crystal; symmetry; case; functional; remark; E_f [eV]
CuPt-type GaAs₀.₅Sb₀.₅; -; Asᵢ⁰ center, 28-atom cell, chemical potentials of the pure elements; PET-MAD-S 1.6 (machine-learned potential); -; 2.7
akimotoite (MgSiO3); R-3; neutral H interstitial, 40-atom cell, from the pure elements; r²SCAN; -; 5.3
hexagonal niobium vanadium selenide (Nb₄VSe₈); P6₃/mmc; neutral vanadium antisite on the niobium site (site 2 of 2), 26-atom cell, chemical potentials of the pure elements; PBEsol; -; 0.7
tantalum molybdenum sulfide (TaMoS₄); -; Ta(Mo)⁰ center in a sheet, 36-atom cell, chemical potentials of the pure elements; PET-MAD-S 1.6 (machine-learned potential); -; -0.6
ferroelectric orthorhombic ZrO₂; -; v(Zr)⁰ center, 24-atom simulation cell, O-rich chemical potentials; PBEsol; -; 5.7
Ge4N4OS; Cm; neutral Ge interstitial, 30-atom cell, from the pure elements; PBE; doubtful: it includes the strain energy of another functional's geometry; 3.2
Sb2Se2Te; -; neutral Sb vacancy (next to 3 Se and 3 Te) in a sheet, 35-atom cell, from the pure elements; LDA; -; 2.0
monoclinic C3 Ge2 Si1; Cm; v(C)⁰ center (site 1 of 3), 36-atom cell, chemical potentials of the pure elements; PBE+D3(BJ); doubtful: it includes the strain energy of another functional's geometry; 1.8
trigonal Mo1 S1 Se3 W1; P3m1; S(W)⁰ center, 24-atom cell, chemical potentials of the pure elements; PET-OMat-S+D3(BJ) (machine-learned potential); -; 4.1
monoclinic tantalum tungsten nitride (TaW₃N₄); C2; v(W)⁰ center (site 1 of 3), 24-atom cell, chemical potentials of the pure elements; LAK; doubtful: it includes the strain energy of another functional's geometry; -3.4
tetragonal As4 Cd1 Ge2 Mg1; I-4; Ge(Mg)⁰ center, 32-atom cell, chemical potentials of the pure elements; PBE; doubtful; 1.8
tetragonal zinc sulfide (ZnS); I-4m2; v(Zn)⁰ center, 32-atom supercell at -1.2% equibiaxial strain parallel to (001), S-rich growth conditions; PBE; -; 2.4
NiFe; R-3m; neutral Ni vacancy, 32-atom cell, Fe-rich; PBEsol; -; 2.2
cubic scandium iridium silicide (Sc₄Ir₇Si₆); Im-3m; Nᵢ⁰ center, 34-atom cell, chemical potentials of the pure elements; SevenNet-l3i5 (machine-learned potential); -; 0.4
4H-SiC; -; Cᵢ⁰ center, 72-atom simulation cell, Si-rich chemical potentials; SevenNet-l3i5 (machine-learned potential); -; 4.5
tetragonal copper iridium sulfide (CuIr₂S₄); I4₁/amd; Cᵢ⁰ center, 28-atom cell, chemical potentials of the pure elements; PET-OMAD-S (machine-learned potential); -; 3.0
SnSi3Ge4; P3m1; neutral Si vacancy (site 1 of 3), 32-atom cell, from the pure elements; PET-MAD-S 1.6 (machine-learned potential); -; 3.4
monoclinic As1 B6 P5; Cm; As(P)⁰ center (site 5 of 5), 36-atom cell, chemical potentials of the pure elements; LDA; doubtful: it includes the strain energy of another functional's geometry; 0.9
monoclinic ordered InP₀.₅As₀.₅; Pm; v(As)⁰ center (site 2 of 3), 24-atom cell, chemical potentials of the pure elements; PET-OMAD-S+D3(BJ) (machine-learned potential); -; 2.2
rhombohedral Cd6 S1 Se5; R3; S(Se)⁰ center (site 2 of 3), 24-atom cell, chemical potentials of the pure elements; r²SCAN; -; -0.1
zinc blende AlP; F-43m; v(P)⁰ center, 54-atom simulation cell, P-rich chemical potentials; PBE; doubtful; 4.1
tetragonal intermetallic RuNiAgAl₂; I4mm; Al(Ag)⁰ center, 25-atom cell, chemical potentials of the pure elements; r²SCAN; doubtful: it includes the strain energy of another functional's geometry; -1.9
triclinic As1 Ga2 In2 Sb3; P1; v(Sb)⁰ center (site 3 of 3), 32-atom cell, chemical potentials of the pure elements; r2SCAN+D4; doubtful: it includes the strain energy of another functional's geometry; 2.9
rhombohedral sodium lithium tantalum oxide (NaLiTa₂O₆); R3; Ta(Li)⁰ center, 40-atom cell, chemical potentials of the pure elements; MACE-MPA-0 (machine-learned potential); -; 3.7